Calculated properties

Within r2SCAN, the point defect v_Al[0] in Zr6AlC4 in P21/m (44-atom cell) is found to have a mean radial shift ⟨Δr⟩ of the defect's first neighbours (negative if inward) of -0.114 Å and a maximum atomic displacement in the host lattice of 0.263 Å.
Within r2SCAN, a neutral Nb vacancy (site 3 of 3) in Nb5Ru in P4/mmm (24-atom cell) is found to have a mean radial shift ⟨Δr⟩ of the defect's first neighbours (negative if inward) of -0.041 Å and a maximum atomic displacement in the host lattice of 0.049 Å.